An O atom (bonded to 2 Ga and 1 Zn; 2.98 Å from the defect) at an O vacancy (charge 0; the missing O was bonded to 1 In and 2 Ga; nearest metals Ga at 1.4 Å, In at 1.9 Å, Ga at 2.0 Å, In at 3.5 Å and In at 3.6 Å) in amorphous In-Ga-Zn oxide (In:Ga:Zn = 4:1:1) was studied in r2SCAN (remark: such values missed their lab check; a learned potential made the glass), where its ¹⁷O NMR quadrupolar coupling parameter C_Q equals 5.35 MHz and its quadrupolar asymmetry equals 0.31.
An O atom (bonded to 2 In and 1 Zn; 3.89 Å from the defect) at an O vacancy holding one H (charge +1; as H on metal; the missing O was bonded to 2 In and 1 Ga; nearest metals Ga at 1.7 Å, In at 2.1 Å, Zn at 3.3 Å, In at 3.4 Å and In at 3.6 Å) in a-InGaZnO₄ at a low density of 4.75 g/cm³ was studied in r2SCAN (remark: such values missed their lab check; a learned potential made the glass; includes a lasting rearrangement of the glass), where its ¹⁷O NMR quadrupolar coupling parameter C_Q equals 5.47 MHz and its quadrupolar asymmetry equals 0.51.
Within HSE06 on r2SCAN geometries, an O atom (bonded to 3 Ga; 2.95 Å from the defect) at interstitial H (charge +1; as a hydroxyl; nearest metals Zn at 2.4 Å, Ga at 2.5 Å, Zn at 2.6 Å, Zn at 2.8 Å and Zn at 2.9 Å) in amorphous In-Ga-Zn-O (In:Ga:Zn = 1:3:6) (remark: such values missed their lab check; a learned potential made the glass) is found to have a ¹⁷O NMR quadrupolar coupling parameter C_Q of 5.74 MHz.
An O atom (bonded to 2 In and 1 Ga; 3.53 Å from the defect) at an O vacancy holding two H (charge +2; as one H on metal and a hydroxyl; the missing O was bonded to 4 In; nearest metals In at 2.0 Å, In at 2.2 Å, In at 2.3 Å, In at 2.5 Å and Ga at 3.5 Å) in amorphous In-Ga-Zn-O (In:Ga:Zn = 3:1:2) was studied in HSE06 on r2SCAN geometries (remark: such values missed their lab check; a learned potential made the glass; includes a lasting rearrangement of the glass), where its ¹⁷O NMR quadrupolar coupling parameter C_Q equals 5.42 MHz.